Simulation summary

[GFN1-xTB (tight binding)] ordered GaP0.25As0.75 (space group Amm2), +3% biaxial strain in the (001) plane: softest optical mode frequency at q = 0 (negative if unstable) = 52.10 1/cm
[DFT (PBEsol)] CuBaH3 (space group Pm-3m): softest optical mode frequency at q = 0 (negative if unstable) = 57.44 1/cm
[DFT (PBEsol)] rhombohedral Sb (space group R-3m), +2.25% shear strain between [0001] and [1-100]: softest optical mode frequency at q = 0 (negative if unstable) = 82.00 1/cm
[SevenNet-l3i5 (machine-learned potential)] ordered Al0.25In0.75Bi (space group P-43m): softest optical mode frequency at q = 0 (negative if unstable) = 19.34 1/cm
[PET-OMAD-S (machine-learned potential)] hexagonal perovskite CsMgCl3, -4.5% biaxial strain in the (0001) plane, other dimensions held: softest optical mode frequency at q = 0 (negative if unstable) = 37.45 1/cm
[MACE-MPA-0 (machine-learned potential)] AgAu4In (space group P-6m2): softest optical mode frequency at q = 0 (negative if unstable) = -34.07 1/cm
[DFT (PBEsol)] ordered Ge0.25Si0.75 (space group R3m): softest optical mode frequency at q = 0 (negative if unstable) = 89.81 1/cm
[DFT (PBE)] Hf2Si2SeS (space group P4mm), +1.5% uniaxial strain along [001], other dimensions held: softest optical mode frequency at q = 0 (negative if unstable) = 91.99 1/cm
[DFT (PBEsol)] 6H-SiC (space group P63mc), started as P63mc: softest optical mode frequency at q = 0 (negative if unstable) = 139.7 1/cm, ⟨ε∞⟩ = 7.196 [experimental value: electronic permittivity = 6.52 (6H)]
[PET-OMAD-S (machine-learned potential)] ZrSi5N8 (space group F-43m): softest optical mode frequency at q = 0 (negative if unstable) = 228.6 1/cm
[PET-OMat-S (machine-learned potential)] Ge2Sc2Te5 (space group P-3m1): softest optical mode frequency at q = 0 (negative if unstable) = -66.83 1/cm
[DFT (PBEsol)] HfNbNi2 (space group P4/mmm), at 3 GPa: softest optical mode frequency at q = 0 (negative if unstable) = 100.9 1/cm
[PET-OMat-S (machine-learned potential)] TiO2 (anatase), -2.25% uniaxial strain along [001]: softest optical mode frequency at q = 0 (negative if unstable) = 92.04 1/cm
[PBE+D3(BJ)] SnPtS4 (space group C2/m), +3% biaxial strain in the (001) plane: softest optical mode frequency at q = 0 (negative if unstable) = 94.06 1/cm
[DFT (PBEsol)] normal spinel Mg2SnO4, at 2.5 GPa: softest optical mode frequency at q = 0 (negative if unstable) = 148.0 1/cm, ⟨ε∞⟩ = 3.836, isotropically averaged refractive index n(λ → ∞) = 1.958, signed birefringence (nε − nω) = 0.000
[DFT (PBE)] rhombohedral CsGeBr3 (space group R3m): softest optical mode frequency at q = 0 (negative if unstable) = 18.55 1/cm
[DFT (PBEsol)] SrPbTi2O6 (space group Pmm2): softest optical mode frequency at q = 0 (negative if unstable) = 61.71 1/cm, ⟨ε∞⟩ = 6.615, isotropically averaged refractive index n(λ → ∞) = 2.572 [experimental value: Pb0.5Sr0.5TiO3 (alloy): refractive index = 2.27 (film, at 532 nm)]
[PET-OMat-S (machine-learned potential)] CdZn5As4 (space group P-42m): softest optical mode frequency at q = 0 (negative if unstable) = -43.01 1/cm
[DFT (PBEsol)] cubic HgTe (space group F-43m), +0.8% uniaxial strain along [001]: softest optical mode frequency at q = 0 (negative if unstable) = 108.6 1/cm
[PET-OMAD-S (machine-learned potential)] Cs2InBiF6 (space group Fm-3m): softest optical mode frequency at q = 0 (negative if unstable) = -69.38 1/cm
[DFT (PBEsol)] ScGeSe2I (space group I-4m2): softest optical mode frequency at q = 0 (negative if unstable) = 32.30 1/cm
[DFT (LDA)] GaAlNP (space group P3m1), +1% biaxial strain in the (0001) plane: softest optical mode frequency at q = 0 (negative if unstable) = 115.8 1/cm
[PET-OMat-S+D3(BJ) (machine-learned potential)] PTaBr8 (space group P2/m): softest optical mode frequency at q = 0 (negative if unstable) = -91.56 1/cm
[PET-OMat-S (machine-learned potential)] RuPd2NiSi4 (space group Pm): softest optical mode frequency at q = 0 (negative if unstable) = 112.3 1/cm
[PET-OMAD-S (machine-learned potential)] YGaAlN3 (space group C2/m): softest optical mode frequency at q = 0 (negative if unstable) = -28.36 1/cm
[DFT (PBE)] alpha-GeTe (space group R3m), -0.8% biaxial strain in the (0001) plane: softest optical mode frequency at q = 0 (negative if unstable) = 98.14 1/cm
[PET-OMAD-S+D3(BJ) (machine-learned potential)] SrSbSe3 (space group R-3): softest optical mode frequency at q = 0 (negative if unstable) = 32.35 1/cm
[DFT (PBE)] L12 Pt3In (space group Pm-3m): softest optical mode frequency at q = 0 (negative if unstable) = 94.04 1/cm
[DFT (PBEsol)] Cr3GaO (space group Pm-3m) (remark: doubtful): softest optical mode frequency at q = 0 (negative if unstable) = 46.01 1/cm
[MACE-MPA-0 (machine-learned potential)] wurtzite GaP (space group P63mc): softest optical mode frequency at q = 0 (negative if unstable) = 83.64 1/cm
[PET-OMAD-S (machine-learned potential)] W2MoSi6 (space group C222), -1.2% biaxial strain in the (100) plane: softest optical mode frequency at q = 0 (negative if unstable) = 147.8 1/cm
[MACE-MPA-0 (machine-learned potential)] HfS2, atomically thin sheet, +3% uniaxial strain in its plane, at right angles to a shortest lattice vector, other dimensions held: softest optical mode frequency at q = 0 (negative if unstable) = 141.3 1/cm